Computed values

We ran r²SCAN+rVV10 on the reaction O-H* + MoCl5 → O-MoCl4* + HCl at a full inhibitor layer of octylphosphonic acid (bound by OctPO3H2 → OctPO3H2*; 4.5 per nm²), less one molecule per cell, on non-crystalline Al₂O₃ with 7.2 surface OH groups per square nanometer (surface cell area 1.11 nm²) (remark: not checked against measurements; a product has no bond to the surface, and might desorb; a surface atom is drawn up, over an unknown barrier; one patch of a glass that a learned potential made; the reference layer relaxed to a lower form; the slab has a lower form) and found that its ΔE_rxn (separated reactants → separated products) is -0.85 eV.
When the reaction O-[C3H9Si]* + MoO2Cl2 → O-MoOCl2(O[C3H9Si])* at a full inhibitor layer of (dimethylamino)trimethylsilane (bound by SiMe3(NMe2) + H* → SiC3H9* + C2H7N; 3.1 per nm²), less one molecule per cell, on hydroxylated m-HfO₂(1̄11) (2.3 terminal OH/nm², 2.3 bridging OH/nm²) (surface cell area 1.31 nm²) is calculated with rev-vdW-DF2//r²SCAN+rVV10 (remark: not checked against measurements; the reference layer relaxed to a lower form), the E(adsorbed products) − E(separated reactants) is -1.73 eV.
We ran optB88-vdW//r²SCAN+rVV10 on the reaction [C6H5N]H* + NiCp2 → [C6H5N]Ni(C5H5)* + CpH (NiCp2 = bis(cyclopentadienyl)nickel) at a full inhibitor layer of aniline (bound by aniline → C6H6N* + ½ H2; 4.5 per nm²), less one molecule per cell, on clean TiN(100) surface (surface cell area 1.78 nm²) (remark: not checked against measurements) and found that its ΔE_rxn (separated reactants → separated products) is 0.29 eV.
We ran rev-vdW-DF2//r²SCAN+rVV10 on the reaction [C6H6N]* + CoCp(CO)2 → C5H5* + [C6H6N]Co(CO)2 (CoCp(CO)2 = dicarbonyl(cyclopentadienyl)cobalt) at a full inhibitor layer of aniline (bound by aniline → C6H6N* + ½ H2; 5.4 per nm²), less one molecule per cell, on bare copper(111) (surface cell area 1.48 nm²) (remark: not checked against measurements) and found that its ΔE_rxn (separated reactants → separated products) is 1.67 eV.